Calculated properties

Calculations on Fe$_3$Pt$_2$ (space group #164) (at the lattice parameters of Fe$_3$Ni$_2$) with DFT-PBEsol yield a density of states within about 0.2 eV of the Fermi energy of 1.187 states/eV per atom, a spin polarization near the Fermi level of -48.06 %, a maximum site-projected spin moment of 2.594 μ_B, a K$_u$ of -20.36 MJ/m³ and an orbital part of the moment on the most strongly magnetic element of 0.062 μ_B.

Calculations on La3Au2Sn4 (space group C2/m) with HSEsol+SOC yield a density of states within about 0.2 eV of the Fermi energy of 0.408 states/eV per atom.

With DFT-PBEsol, we obtain for YCoIn$_5$ (space group #123) (+0.8% uniaxial deformation along [001]) a density of states within about 0.2 eV of the Fermi energy of 0.343 states/eV per atom, a strain energy of 0.465 meV atom⁻¹ and a σ (uniaxial, tension positive) of 0.863 GPa.

With DFT (LDA), we obtain for PdAuAg2Sn6 (space group P2) (-0.8% uniaxial strain along [100]) a density of states within about 0.2 eV of the Fermi energy of 0.397 states/eV per atom.

With DFT-HSE06, we obtain for CsRb3Cu2Sn2 (space group Pm) a density of states within about 0.2 eV of the Fermi energy of 0.490 states/eV per atom.

With DFT (LDA), we obtain for TiBi (space group P63/mmc) (started as P63/mmc) a density of states within about 0.2 eV of the Fermi energy of 0.954 states/eV per atom.

With MVS, we obtain for Ta$_2$FeIr$_2$CoAl$_2$ (space group #115) a density of states within about 0.2 eV of the Fermi energy of 0.409 states/eV per atom, a spin polarization near the Fermi level of 73.82 % and a maximum site-projected spin moment of 1.740 μ_B.

Calculations on LiMn$_3$C (space group #221) with DFT-PBEsol yield a density of states within about 0.2 eV of the Fermi energy of 0.742 states/eV per atom, a spin polarization near the Fermi level of 3.10 %, a G$_{VRH}$ of 68.59 GPa, a Young's modulus E in the Hill approximation of 180.2 GPa, a second-order elastic constant C$_{11}$ of 316.0 GPa and a second-order elastic constant C$_{12}$ of 84.26 GPa.

With DFT-PBEsol, we obtain for Li$_3$NiH$_6$ (space group #12) (remark: doubtful: it relaxed to a cell whose proportions differ from the given one's by over 8%) a density of states within about 0.2 eV of the Fermi energy of 0.163 states/eV per atom.

Calculations on Hg4SnSe5 (space group R-3m) (on the lattice of Pb4SnSe5) with DFT-r2SCAN (remark: doubtful) yield a density of states within about 0.2 eV of the Fermi energy of 0.339 states/eV per atom.

Calculations on Mg2Ag3PdAl4 (space group P1) (+0.8% uniaxial strain along [100]) with DFT-r2SCAN yield a density of states within about 0.2 eV of the Fermi energy of 0.264 states/eV per atom, a strain energy of 0.443 meV atom⁻¹ and a σ (uniaxial, tension positive) of 0.823 GPa.

Calculations on Nb$_3$Ta$_7$ (space group #12) (at the lattice parameters of Nb$_3$Mo$_7$) with DFT-PBEsol yield a density of states within about 0.2 eV of the Fermi energy of 1.176 states/eV per atom.